Calculated properties

1. Ga-Zn-O in the amorphous phase (Ga:Zn at. ratio 1:1), O atom (bonded to 2 Ga and 1 Zn; 4.00 Å from the defect) at interstitial H (charge -1; as a hydroxyl; nearest metals Zn at 2.3 Å, Zn at 2.4 Å, Ga at 2.6 Å, Zn at 2.9 Å and Ga at 2.9 Å): LAK on r2SCAN geometries (remark: such values missed their lab check; a learned potential made the glass; metals trap two of the electrons; includes a lasting rearrangement of the glass) quadrupole coupling C_Q of ¹⁷O 5.90 MHz
2. amorphous Ga2O3, O atom (bonded to 3 Ga; 2.45 Å from the defect) at an O vacancy (charge +2; the missing O was bonded to 3 Ga; nearest metals Ga at 1.8 Å, Ga at 2.1 Å, Ga at 2.4 Å, Ga at 2.8 Å and Ga at 3.3 Å): HSE06 on r2SCAN geometries (remark: such values missed their lab check; a learned potential made the glass; the structure isn't a minimum in HSE06; includes a lasting rearrangement of the glass) quadrupole coupling C_Q of ¹⁷O 6.56 MHz
3. Ga-Zn-O in the amorphous phase (Ga:Zn at. ratio 2:1), O atom (bonded to 2 Ga and 2 Zn; 2.92 Å from the defect) at an O vacancy holding one H (charge -1; as H on metal; the missing O was bonded to 3 Ga; nearest metals Ga at 1.7 Å, Ga at 1.8 Å, Ga at 2.2 Å, Zn at 2.9 Å and Ga at 3.1 Å): r2SCAN (remark: such values missed their lab check; a learned potential made the glass; metals trap two of the electrons) quadrupole coupling C_Q of ¹⁷O 3.15 MHz, field-gradient asymmetry η 0.09
4. amorphous In-Ga-Zn oxide (In:Ga:Zn = 2:1:2), O atom (bonded to 2 In and 1 Zn; 2.85 Å from the defect) at an O vacancy with one H 2.2 Å away (charge -1; as H on metal; the missing O was bonded to 2 In and 1 Zn; the metals nearest to the vacant site are Zn at 1.7 Å, In at 2.0 Å, In at 2.4 Å, Zn at 2.9 Å and Ga at 3.5 Å): r2SCAN (remark: such values missed their lab check; a learned potential made the glass; metals trap two of the electrons, and in HSE06 such forms are almost never as stable as charge +1) quadrupole coupling C_Q of ¹⁷O 5.00 MHz, field-gradient asymmetry η 0.41
5. a-InGaZnO (In:Ga:Zn = 10:1:1), O atom (bonded to 3 In; to 3 In and 1 Zn without the defect; 2.25 Å from the defect) at an O vacancy (charge +2; the missing O was bonded to 4 In; nearest metals In at 2.1 Å, In at 2.4 Å, In at 2.4 Å, In at 2.7 Å and In at 3.6 Å): HSE06 on r2SCAN geometries (remark: such values missed their lab check; a learned potential made the glass) quadrupole coupling C_Q of ¹⁷O 5.29 MHz
6. In-Zn-O in the amorphous phase (In:Zn at. ratio 5:1), O atom (bonded to 4 In; 3.94 Å from the defect) at an O vacancy (charge +2; the missing O was bonded to 2 In and 2 Zn; nearest metals Zn at 2.3 Å, In at 2.4 Å, In at 2.4 Å, Zn at 2.7 Å and In at 3.8 Å): LAK on r2SCAN geometries (remark: such values missed their lab check; a learned potential made the glass) quadrupole coupling C_Q of ¹⁷O 2.36 MHz
7. amorphous In-Ga oxide (In:Ga = 1:1), O atom (bonded to 1 In and 2 Ga; 2.71 Å from the defect) at an O vacancy (charge 0; the missing O was bonded to 3 In and 1 Ga; nearest metals Ga at 1.6 Å, In at 2.1 Å, In at 2.6 Å, In at 2.6 Å and Ga at 3.6 Å): r2SCAN (remark: such values missed their lab check; a learned potential made the glass) quadrupole coupling C_Q of ¹⁷O 4.91 MHz, field-gradient asymmetry η 0.09
8. In-Ga-O in the amorphous phase (In:Ga at. ratio 2:1), O atom (bonded to 3 In; 2.39 Å from the defect) at interstitial H (charge -1; as H on metal; nearest metals In at 1.8 Å, In at 1.8 Å, Ga at 3.0 Å, Ga at 3.1 Å and In at 3.3 Å): LAK on r2SCAN geometries (remark: such values missed their lab check; a learned potential made the glass; usually not the lowest form at this charge) quadrupole coupling C_Q of ¹⁷O 5.82 MHz
9. amorphous In-Zn oxide (In:Zn = 2:1), O atom (bonded to 4 In at 2.11 to 2.26 Å), defect-free, quenched sample 5: r2SCAN with semicore states (remark: such values missed their lab check; a learned potential made the glass) quadrupole coupling C_Q of ¹⁷O 1.45 MHz
10. In-Ga-O in the amorphous phase (In:Ga at. ratio 3:1), O atom (bonded to 4 In; 2.94 Å from the defect) (the higher in coupling of 2 such) at an O vacancy holding two H (charge 0; as two H on metals; the missing O was bonded to 4 In; nearest metals In at 2.2 Å, In at 2.2 Å, In at 2.2 Å, In at 2.4 Å and In at 3.7 Å): LAK on r2SCAN geometries (remark: such values missed their lab check; a learned potential made the glass) quadrupole coupling C_Q of ¹⁷O 1.97 MHz
11. a-InGaZnO (In:Ga:Zn = 2:1:3), O atom (bonded to 2 In, 1 Ga and 1 Zn; 2.64 Å from the defect) at interstitial H (charge -1; as H on metal; nearest metals In at 1.8 Å, Ga at 1.9 Å, Zn at 2.5 Å, Zn at 3.2 Å and In at 3.3 Å): r2SCAN (remark: such values missed their lab check; a learned potential made the glass; usually not the lowest form at this charge; includes a lasting rearrangement of the glass) quadrupole coupling C_Q of ¹⁷O 3.12 MHz, field-gradient asymmetry η 0.76
12. Ga-Zn-O in the amorphous phase (Ga:Zn at. ratio 5:1), O atom (bonded to 3 Ga at 1.87 to 1.95 Å) (the lower in coupling of 2 such), quenched sample no. 4, free of defects: r2SCAN with semicore states (remark: such values missed their lab check; a learned potential made the glass) quadrupole coupling C_Q of ¹⁷O 2.88 MHz
13. amorphous In-Ga-Zn oxide (In:Ga:Zn = 1:1:2), O atom (bonded to 1 In, 1 Ga and 1 Zn; 2.73 Å from the defect) at an O vacancy (charge 0; the missing O was bonded to 1 Ga and 3 Zn; nearest metals Ga at 1.4 Å, Zn at 1.7 Å, Zn at 1.7 Å, Zn at 2.3 Å and Zn at 3.3 Å): r2SCAN (remark: such values missed their lab check; a learned potential made the glass) quadrupole coupling C_Q of ¹⁷O 4.38 MHz, field-gradient asymmetry η 0.36
14. a-InGaZnO (In:Ga:Zn = 1:4:1), O atom (bonded to 1 In and 2 Ga; 3.03 Å from the defect) at an O vacancy (charge 0; the missing O was bonded to 1 In, 2 Ga and 1 Zn; nearest metals Ga at 1.5 Å, Zn at 1.8 Å, In at 2.3 Å, Ga at 2.8 Å and Zn at 3.1 Å): LAK on r2SCAN geometries (remark: such values missed their lab check; a learned potential made the glass) quadrupole coupling C_Q of ¹⁷O 3.89 MHz
15. In-Ga-O in the amorphous phase (In:Ga at. ratio 1:5), O atom (bonded to 3 Ga at 1.87 to 1.98 Å), quenched sample no. 5, free of defects: LAK on r2SCAN geometries (remark: such values missed their lab check; a learned potential made the glass) quadrupole coupling C_Q of ¹⁷O 6.28 MHz
16. Ga-Zn-O in the amorphous phase (Ga:Zn at. ratio 1:2), O atom (bonded to 1 Ga and 2 Zn; 3.16 Å from the defect) at interstitial H (charge -1; as a hydroxyl; nearest metals Ga at 2.4 Å, Zn at 2.5 Å, Zn at 2.5 Å, Zn at 2.7 Å and Zn at 2.7 Å): r2SCAN (remark: such values missed their lab check; a learned potential made the glass; metals trap two of the electrons, and in HSE06 such forms are almost never as stable as charge +1; includes a lasting rearrangement of the glass) quadrupole coupling C_Q of ¹⁷O 4.94 MHz, field-gradient asymmetry η 0.31